formula; symmetry; system; functional; remark; result
Ni3Al8; C2/m, monoclinic; neutral V_{Ni} (next to 12 Al), 33-atom simulation cell; r²SCAN; -; DOS within ~0.4 eV of EF 0.440 states/eV per atom
U3PdPt2In3; P-6; -; MACE-MPA-0 (machine-learned potential); -; "polycrystalline transverse sound velocity 1.555 km s⁻¹; elastic-constant Debye temperature TD 186.3 K"
RbScTl2I6; R3; Pb substituting for Tl (site 1 of 2), 1 in 6; r²SCAN; -; "calculated maximum gap around the Fermi energy 2.480 eV; calculated energy separation between the highest filled and lowest empty states 0.000 eV"
SrPdIn; P-6m2; neutral Pd vacancy, 36-atom cell; HSE12s; -; DOS within ~0.4 eV of EF 0.553 states/eV per atom
RuPd5GeSi2; Amm2, orthorhombic; -; HSE; -; calculated band gap Eg 0.00 eV
NiAg2Cu4; I4mm, tetragonal; neutral Ni_{Cu} (next to 12 Cu and 1 Ni), 35-atom simulation cell; r²SCAN; -; "mean outward NN displacement Δr around the defect -0.013 Å; largest displacement of a host atom 0.023 Å"
Mg3TiRh4; P4/mmm, tetragonal; neutral Ti_{Mg} (site 2 of 3), vs. pure elements, 32 atoms/cell; TM; doubtful: it includes the strain energy of another functional's geometry; E_f -1.61 eV
HfSn3S5Se3; Pm, monoclinic; Al_{Sn} (site 2 of 3), 1 of 9 replaced; r2SCAN+D3(BJ); -; "calculated maximum gap around the Fermi energy 0.475 eV; calculated energy separation between the highest filled and lowest empty states 0.000 eV"
scheelite-type ZrGeO4; -; -; DD-PBE0; -; "calculated maximum gap around the Fermi energy 6.230 eV; calculated energy separation between the highest filled and lowest empty states 6.230 eV"
BaGa2Ge2(10-11) surface; P-3m1, trigonal; d_slab = 10.0 Å; r²SCAN; -; DOS within ~0.2 eV of EF 0.101 states/eV per atom
WPt12; Im-3, cubic; neutral H_{i}, W-rich environment, 26 atoms per supercell; r²SCAN; -; E_f 0.23 eV
Sc2PtSn(1 1 0) surface; P4/mmm, tetragonal; d_slab = 4.6 Å; vdW-DF; doubtful: it includes the strain energy of another functional's geometry; γ_surf 0.93 J/m2